We ran PET-OMat-S+D3(BJ) (machine-learned potential) on RuAl2 (Fddd) and found that its atomic volume is 13.6 Å³ per atom.